DFT results

| Compound | Case | Method | Remark | Result |
|---|---|---|---|---|
| the reaction Si2H6* → 2 SiH3* on Si-terminated IrSi(011) (axes b < a < c) precovered with 4.4 PF3 per nm² | 1.57 nm² cell | optB88-vdW//rev-vdW-DF2 | the same calculation in rev-vdW-DF2 missed its lab check on clean surfaces' barriers; an adsorbed state may be short-lived; only an estimate, as no saddle converged; further bonds break past the saddle | reverse activation barrier from the separately adsorbed products 2.04 eV |
| AlH(CH3)2* → Al(CH3)2* + H* on the Al-terminated RuAl(100) surface with 11.2 CO/nm² preadsorbed | 1.07 nm² cell | r²SCAN+rVV10//rev-vdW-DF2 | the same calculation in rev-vdW-DF2 missed its lab check on clean surfaces' barriers; the layer rearranges into a higher form than its reference, and a lower one may exist; an adsorbed state may be short-lived; the surface itself rearranges | reverse activation barrier from the separately adsorbed products 1.01 eV |
| HCHO* → HCO* + H* on Ir(111) precovered with 7.8 Cl/nm² | 1.03 nm² cell | r²SCAN+rVV10//rev-vdW-DF2 | the same calculation in rev-vdW-DF2 missed its lab check on clean surfaces' barriers; the layer rearranges into a higher form than its reference, and a lower one may exist; the search may have missed a lower arrangement of the layer | reverse activation barrier from the separately adsorbed products 0.59 eV |
| the reaction CH3CH2OH* → CH3CH2O* + H* on Mo(110) precovered with 10.7 O per nm² | 1.12 nm² cell | r²SCAN+rVV10//rev-vdW-DF2 | the same calculation in rev-vdW-DF2 missed its lab check on clean surfaces' barriers; the layer rearranges into a lower form than its reference; the layer has a lower arrangement that the search missed | reverse activation barrier from the separately adsorbed products 2.04 eV |
| Si2H6(ads) → SiH3SiH2(ads) + H(ads) on Me-amd-precovered (1.9 nm⁻²) Ni/Si-terminated NiSi(111) | 1.54 nm² cell, Me-amd: N,N'-dimethylacetamidinate | RPBE//rev-vdW-DF2 | the layer rearranges into a higher form than its reference, and a lower one may exist; the search may have missed a lower arrangement of the layer; getting through the layer probably has a higher barrier | reverse activation barrier from the separately adsorbed products 2.10 eV; energy of the transition state relative to the gas-phase reactant 1.00 eV |
| Al(CH3)3* → Al(CH3)2* + CH3* on the (110) face of NiAl, Al/Ni-terminated, with 2.4 acac nm⁻² preadsorbed | 1.64 nm² cell, acac: acetylacetonate | rev-vdW-DF2 | this method missed its lab check on clean surfaces' barriers | reverse activation barrier from the separately adsorbed products 0.86 eV |
| surface step Si2H6* → SiH3SiH2* + H* on the Ni termination of δ-Ni2Si(100) (cell axes b < a < c) covered beforehand with 5.7 CO per nm² | 1.05 nm² cell | rev-vdW-DF2 | this method missed its lab check on clean surfaces' barriers; the layer rearranges into a higher form than its reference, and a lower one may exist | reverse activation barrier from the separately adsorbed products 0.35 eV |
| SiH2I2(a) → SiH2I(a) + I(a) on Si-terminated t-MoSi2(112) predosed to a coverage of 8.1 Cl atoms/nm² | 1.24 nm² cell | RPBE//rev-vdW-DF2 | the surface itself rearranges; the layer rearranges into a higher form than its reference, and a lower one may exist; the layer rearranges into a lower form than its reference; the layer has a lower arrangement that the search missed; may include a further rebuilding of the surface; the barrier may be too low, as DFT didn't follow the whole path | reverse activation barrier from the separately adsorbed products 0.50 eV |
| CH3CH2I* → CH3CHI* + H* on Ru(0001) precovered with 2.0 CH2CHCHCH2/nm² | 1.02 nm² cell | RPBE//rev-vdW-DF2 | an adsorbed state may be short-lived; only an estimate, as no saddle converged; further bonds break past the saddle; the top lies below the separated reactants or products | reverse activation barrier from the separately adsorbed products -0.73 eV |
| SiH2I2* → SiH2I* + I* on the Si-terminated NbSi2(10-12) surface with 7.8 CH3O/nm² preadsorbed | 1.53 nm² cell | optB88-vdW//rev-vdW-DF2 | the same calculation in rev-vdW-DF2 missed its lab check on clean surfaces' barriers; the surface itself rearranges; the layer rearranges into a higher form than its reference, and a lower one may exist; an adsorbed state may be short-lived; the saddle has no imaginary mode on a rigid slab | reverse activation barrier from the separately adsorbed products 1.91 eV |
| HCl* → Cl* + H* on mixed Al/Ir-terminated IrAl(110), Cl-precovered at 7.8 per nm² | 1.02 nm² cell | rev-vdW-DF2 | this method missed its lab check on clean surfaces' barriers; the layer rearranges into a higher form than its reference, and a lower one may exist; the barrier may be too high, as the path starts above the reactants' lowest state | reverse activation barrier from the separately adsorbed products 0.79 eV |
| H transfer from adsorbed SiH2Cl2 to the surface, leaving adsorbed SiHCl2, on Si-terminated C54-TiSi2(111) already bearing 4.4 CH3CH(CH3)O per square nanometer | 1.36 nm² cell | r²SCAN+rVV10//rev-vdW-DF2 | the same calculation in rev-vdW-DF2 missed its lab check on clean surfaces' barriers; the surface itself rearranges; the layer rearranges into a higher form than its reference, and a lower one may exist; an adsorbed state may be short-lived; the layer has a lower arrangement that the search missed; counts from the reactant's rearranged layer; the top may be too high, as its layer is in a higher form than the reactant's; the search may have missed a lower arrangement of the layer; getting through the layer probably has a higher barrier | reverse activation barrier from the separately adsorbed products 0.70 eV |
| the reaction Si3H8* → SiH3SiH2* + SiH3* on Si-terminated TaSi2(10-12) precovered with 7.9 Br per nm² | 1.53 nm² cell | optB88-vdW//rev-vdW-DF2 | the same calculation in rev-vdW-DF2 missed its lab check on clean surfaces' barriers; the surface itself rearranges; an adsorbed state may be short-lived; the layer has a lower arrangement that the search missed; the layer rearranges into a higher form than its reference, and a lower one may exist; may include a further rebuilding of the surface; only an estimate, as no saddle converged | reverse activation barrier from the separately adsorbed products 1.19 eV |
| SiH2Cl2(ads) → SiH2Cl(ads) + Cl(ads) on Si-terminated CoSi2(111) at an EtCp precoverage of 3.4 nm⁻² | 1.49 nm² cell | optB88-vdW//rev-vdW-DF2 | the same calculation in rev-vdW-DF2 missed its lab check on clean surfaces' barriers; the layer rearranges into a lower form than its reference; the layer has a lower arrangement that the search missed; only an estimate, as no saddle converged | reverse activation barrier from the separately adsorbed products 1.79 eV |
| the reaction HCl* → Cl* + H* on Ru/Si-terminated CsCl-type RuSi(110) precovered with 8.2 Cl per nm² | 0.97 nm² cell | optB88-vdW//rev-vdW-DF2 | the same calculation in rev-vdW-DF2 missed its lab check on clean surfaces' barriers; the surface itself rearranges; the layer rearranges into a higher form than its reference, and a lower one may exist; the layer rearranges into a lower form than its reference; the layer has a lower arrangement that the search missed; the search may have missed a lower arrangement of the layer | reverse activation barrier from the separately adsorbed products 0.19 eV |
| the reaction Si2H6* → SiH3SiH2* + H* on Si-terminated PtSi(011) (axes b < a < c) precovered with 5.1 F per nm² | 1.58 nm² cell | optB88-vdW//rev-vdW-DF2 | the same calculation in rev-vdW-DF2 missed its lab check on clean surfaces' barriers | reverse activation barrier from the separately adsorbed products 0.31 eV |
| SiCl4* dissociation into SiCl3* and Cl* on Si-terminated Mo3Si(110) with 8.9 preadsorbed C atoms per nm² | 1.35 nm² cell | r²SCAN+rVV10//rev-vdW-DF2 | the same calculation in rev-vdW-DF2 missed its lab check on clean surfaces' barriers; the surface itself rearranges; an adsorbed state may be short-lived; may include a further rebuilding of the surface; a lower path may have been missed | reverse activation barrier from the separately adsorbed products 1.83 eV |
| TaCl5* dissociation into TaCl4* and Cl* on Al-terminated Al3Ta(110) with 4.3 preadsorbed I atoms per nm² | 1.4 nm² cell | rev-vdW-DF2 | this method missed its lab check on clean surfaces' barriers; the layer rearranges into a higher form than its reference, and a lower one may exist; an adsorbed state may be short-lived | reverse activation barrier from the separately adsorbed products 0.67 eV |
| loss of SiH3 from adsorbed SiH3CH3, giving CH3* and SiH3*, on Si-terminated NiSi2(111) already carrying 1.7 PF3 per nm² | 1.15 nm² cell | r²SCAN+rVV10//rev-vdW-DF2 | the same calculation in rev-vdW-DF2 missed its lab check on clean surfaces' barriers; an adsorbed state may be short-lived | reverse activation barrier from the separately adsorbed products 2.71 eV |
| reaction AlH(CH3)2* → Al(CH3)2* + H* on Al-terminated θ-CuAl2(001) precovered with 2.2 dmap per nm² | 1.83 nm² cell, dmap: 1-dimethylamino-2-propoxide | optB88-vdW//rev-vdW-DF2 | the same calculation in rev-vdW-DF2 missed its lab check on clean surfaces' barriers; the surface itself rearranges | reverse activation barrier from the separately adsorbed products 0.47 eV; energy of the transition state relative to the gas-phase reactant -0.94 eV |
| dissociation of adsorbed BH3 to adsorbed BH2 and H on Rh(211) with 1.7 preadsorbed acetylacetonate ligands per nm² | 1.78 nm² cell, acac: acetylacetonate | optB88-vdW//rev-vdW-DF2 | the same calculation in rev-vdW-DF2 missed its lab check on clean surfaces' barriers; an adsorbed state may be short-lived | reverse activation barrier from the separately adsorbed products 0.48 eV |
| Si3H8* dissociation to SiH3SiH2SiH2* and H* on the Co/Si-terminated CoSi(100) surface at a preadsorbed CH2CHCH2 coverage of 3.4 nm⁻² | 1.17 nm² cell | RPBE//rev-vdW-DF2 | the layer rearranges into a higher form than its reference, and a lower one may exist; the top lies below the separated reactants or products | reverse activation barrier from the separately adsorbed products -0.04 eV; energy of the transition state relative to the gas-phase reactant 0.42 eV |